First-principles data

crystal; case; method; remark; result
CH₃OH(a) → CH₃O(a) + H(a) on the Ir(111) facet; -; RPBE//rev-vdW-DF2; not checked against measurements; reaction energy at infinite separation of the adsorbed species 0.36 eV
*CoCl₂ + *Si → *CoCl + *SiCl on Co(0001); -; optB88-vdW//rev-vdW-DF2; this method puts whole depositions too far uphill; reaction energy at infinite separation of the adsorbed species 0.13 eV
amorphous SiO₂ with 4.1 OH/nm²; "reaction O-H* + Ru(EtCp)2 → O-Ru(EtCp)* + EtCpH (Ru(EtCp)2 = bis(ethylcyclopentadienyl)ruthenium) at a full inhibitor layer of HCOOH (bound by HCOOH + OH* → CHO2* + H2O; 4.1 per nm²), less one molecule per cell,, 1.45 nm² cell"; r2SCAN+rVV10; "not checked against measurements; one patch of a glass that a learned potential made; the slab has a lower form"; "final-state energy with products adsorbed, relative to reactants at infinite separation 1.28 eV; reaction energy between isolated reactants and isolated products 1.51 eV"
P2(a) → 2 P(a) over Mo(110); -; rev-vdW-DF2; not checked against measurements; reaction energy at infinite separation of the adsorbed species -1.41 eV
bare ruthenium(0001); "reaction Ru(chd)(CO)3 → Ru(chd)(CO)2* + CO* (Ru(chd)(CO)3 = tricarbonyl(1,3-cyclohexadiene)ruthenium) at a full inhibitor layer of butanal (bound by butanal → C4H7O* + ½ H2; 3.8 per nm²), less one molecule per cell,, 1.57 nm² cell"; optB88-vdW//r2SCAN+rVV10; "not checked against measurements; the inhibitors move aside, over an unknown barrier"; final-state energy with products adsorbed, relative to reactants at infinite separation -2.75 eV
MoO(NH₂)Cl₂* dissociation to MoOCl₂* + NH₂* on β-Mo₂N(001) (Mo/N termination); -; optB88-vdW//rev-vdW-DF2; this method puts whole depositions too far uphill; reaction energy at infinite separation of the adsorbed species 0.80 eV
CH₃NHCH₂(a) → CH₃NHCH(a) + H(a) on the Rh(111) facet; -; r2SCAN+rVV10//rev-vdW-DF2; "not checked against measurements; the slab's lower magnetic state isn't used"; reaction energy at infinite separation of the adsorbed species -0.22 eV
amorphous Al₂O₃ with 7.2 OH/nm²; "reaction [CH3S]* + MoO2Cl2 → Cl* + [CH3S]MoO2Cl at a full inhibitor layer of methanethiol (bound by MeSH + OH* → CH3S* + H2O; 4.5 per nm²), 1.11 nm² cell"; r2SCAN+rVV10; "not checked against measurements; one patch of a glass that a learned potential made; the slab has a lower form"; "final-state energy with products adsorbed, relative to reactants at infinite separation -1.06 eV; reaction energy between isolated reactants and isolated products -0.32 eV"
decomposition of adsorbed Ta(NH)I₄ to adsorbed TaNI₄ and adsorbed H on the nitrogen-terminated (10-11) face of ε-TaN; -; RPBE//rev-vdW-DF2; this method puts whole depositions too far uphill; reaction energy at infinite separation of the adsorbed species -0.88 eV
bare copper(111); "reaction RuO4 → RuO3* + O* at a full inhibitor layer of pyrrole (bound by pyrrole → C4H4N* + ½ H2; 4.0 per nm²), less one molecule per cell,, 1.48 nm² cell"; optB88-vdW//r2SCAN+rVV10; "not checked against measurements; a structure isn't fully relaxed"; final-state energy with products adsorbed, relative to reactants at infinite separation -2.09 eV
scission of surface-bound Al(CH₃)₃Cl into surface-bound Al(CH₃)₂Cl and CH₃ on W(110); -; r2SCAN+rVV10//rev-vdW-DF2; "this method puts whole depositions too far uphill; a bond is so stretched that an adsorbate may be little more than its pieces"; reaction energy at infinite separation of the adsorbed species -0.30 eV
the reaction cyclo[CCCHCHCH]* → CHCHCHCC* on Al-terminated Al3Ta(110); -; RPBE//rev-vdW-DF2; not checked against measurements; reaction energy at infinite separation of the adsorbed species 0.19 eV
TiSi₂(111) surface reaction SiH₂Cl₂* → SiH₂Cl* + Cl* (C54 structure, Si-terminated slab, 8.8 at./nm² of preadsorbed Br); 1.36 nm² cell; rev-vdW-DF2; "not checked against measurements; the surface itself rearranges; the layer rearranges into a lower form than its reference; an adsorbed state may be short-lived; the layer has a lower arrangement that the search missed; the search may have missed a lower arrangement of the layer; may include a further rebuilding of the surface; the layer is metastable"; reaction energy at infinite separation of the adsorbed species 0.63 eV
the reaction IrCl(CO)2* → IrCl(CO)* + CO* on Si-terminated IrSi(011) (axes b < a < c); -; r2SCAN+rVV10//rev-vdW-DF2; this method puts whole depositions too far uphill; reaction energy at infinite separation of the adsorbed species 0.25 eV
reaction between Al(CH₃)₃ and Ni(tmeda)Cl₂ giving Al(CH₃)₃Cl and Ni(tmeda)Cl on the Al/Ni-terminated (110) facet of NiAl (all species adsorbed); tmeda: tetramethylethylenediamine; r2SCAN+rVV10//rev-vdW-DF2; this method puts whole depositions too far uphill; reaction energy at infinite separation of the adsorbed species -0.30 eV
Si(001)-(2×1) with no spectator adsorbates around the reaction site; reaction CH3* + H* → CH4(g) (recombinative desorption) at the two atoms of one dimer (Si-CH3 and Ge-H), 2.36 nm² cell; RPBE//r2SCAN+rVV10; "not checked against measurements; other bonds change too; the surface rearranged as it relaxed"; "net reaction energy to the desorbed, separated products 0.79 eV; ΔE_rxn (adsorbed products, before desorption) 0.88 eV; desorption energy of the volatile product -0.09 eV"
the reaction Rh(CH3C(O)CHC(CH2)O)(acac)* → Rh(acac)* + CH3C(O)CHC(CH2)O* on Si-terminated MnP-type RhSi(011) (axes b < a < c); acac: acetylacetonate; rev-vdW-DF2; this method puts whole depositions too far uphill; reaction energy at infinite separation of the adsorbed species -1.46 eV
the reaction NiF* → Ni* + F* on Ni-terminated δ-Ni2Si(100) (axes b < a < c); -; optB88-vdW//rev-vdW-DF2; this method puts whole depositions too far uphill; reaction energy at infinite separation of the adsorbed species -0.68 eV
scission of surface-bound CH₂NC into surface-bound CH₂ and CN on the Al/Rh termination of RhAl(110); -; optB88-vdW//rev-vdW-DF2; not checked against measurements; reaction energy at infinite separation of the adsorbed species -0.05 eV
the reaction Ta((CH3)3CN)(N(CH3)2)3* → Ta((CH3)3CN)(CH3NCH2)(N(CH3)2)2* + H* on Si-terminated TaSi2(10-12); -; optB88-vdW//rev-vdW-DF2; this method puts whole depositions too far uphill; reaction energy at infinite separation of the adsorbed species -0.10 eV
H-terminated Si(001)-(2×1) under −3.0% biaxial strain; reaction H(g) + H* → H2(g) (abstraction by a radical) at a surface Si atom, 2.22 nm² cell; RPBE//r2SCAN+rVV10; not checked against measurements; "energy of the separated products relative to the separated reactants -1.20 eV; energy change from separated reactants to products still adsorbed on the surface -1.16 eV; desorption energy of the volatile product -0.04 eV"
scission of surface-bound Al(CH₂CHCH₂)(C₂H₅)₂ into surface-bound Al(CH₂CHCH₂)(C₂H₅) and C₂H₅ on the Al/Ir termination of IrAl(110); -; r2SCAN+rVV10//rev-vdW-DF2; this method puts whole depositions too far uphill; reaction energy at infinite separation of the adsorbed species -0.27 eV
Si₃H₈(ads) → SiH₃SiH₂(ads) + SiH₃(ads) on hexagonal MoSi₂(10-11) (Si termination); -; r2SCAN+rVV10//rev-vdW-DF2; "not checked against measurements; a bond is so stretched that an adsorbate may be little more than its pieces"; reaction energy at infinite separation of the adsorbed species -1.74 eV
amorphous HfO₂ with 6.7 OH/nm²; "reaction O-H* + Hf(MeCp)2Me(OMe) → O-Hf(MeCp)2(OMe)* + CH4 (Hf(MeCp)2Me(OMe) = methoxo(methyl)bis(methylcyclopentadienyl)hafnium) at a full inhibitor layer of butylphosphonic acid (bound by BuPO3H2 + OH* → PC4H10O3* + H2O; 3.3 per nm²), less one molecule per cell,, 1.19 nm² cell"; HSE06-D3(BJ)//r2SCAN+rVV10; "not checked against measurements; a product has no bond to the surface, and might desorb; a surface atom is drawn up, over an unknown barrier; one patch of a glass that a learned potential made"; final-state energy with products adsorbed, relative to reactants at infinite separation -1.72 eV